Simulation summary

orthorhombic Zr$_2$Co$_3$Ni$_4$ (space group Fmmm) was studied in r²SCAN, where its formation energy from the elements equals -0.3 eV/atom.

tetragonal VMo$_5$Si$_2$ (space group P$\bar{4}$m2) was studied in r²SCAN, where its formation energy from the elements equals -0.4 eV/atom.

Within r²SCAN, monoclinic MgCuIn$_3$ (space group P2$_1$/c) is found to have a formation energy from the elements of 0.0 eV/atom.

Within r²SCAN, orthorhombic Y$_4$ZnGe$_3$ (space group Pmm2) is found to have a formation energy from the elements of -0.9 eV/atom.

monoclinic TlMnInI$_4$ (space group P2$_1$/m) was studied in r2SCAN+U+rVV10, where its formation energy from the elements equals -0.7 eV/atom.

tetragonal SrPt$_2$In$_2$ (space group I4/mmm) was studied in r²SCAN, where its formation energy from the elements equals -0.8 eV/atom.

triclinic FrAs$_2$S$_4$ (space group P$\bar{1}$) was studied in r2SCAN+rVV10, where its formation energy from the elements equals -0.5 eV/atom.

Within r²SCAN, tetragonal Na$_2$ThPuF$_8$ (space group I$\bar{4}$m2) is found to have a formation energy from the elements of -3.8 eV/atom.

HfAuB (space group Cmcm) was studied in r²SCAN, where its formation energy from the elements equals -0.8 eV/atom.

Within r²SCAN, orthorhombic La$_2$AuZn$_3$ (space group Fmmm) is found to have a formation energy from the elements of -0.5 eV/atom.

rhombohedral La$_2$Mg$_{16}$Zn (space group R3m) was studied in r²SCAN, where its formation energy from the elements equals -0.1 eV/atom.

monoclinic LaHgO$_2$Cl (space group P2$_1$/m) was studied in r²SCAN, where its formation energy from the elements equals -2.2 eV/atom.

Within r²SCAN, orthorhombic ScMgRu (space group Cmcm) is found to have a formation energy from the elements of -0.3 eV/atom.

orthorhombic Y$_2$Rh$_2$Sb (space group Immm) was studied in r²SCAN, where its formation energy from the elements equals -1.0 eV/atom.

orthorhombic ordered Rb$_{0.5}$K$_{2.5}$OCl (space group Amm2) was studied in r2SCAN+rVV10, where its formation energy from the elements equals -1.6 eV/atom.

monoclinic Sr$_2$SnSbP (space group P2$_1$/m) was studied in r2SCAN+rVV10, where its formation energy from the elements equals -0.9 eV/atom.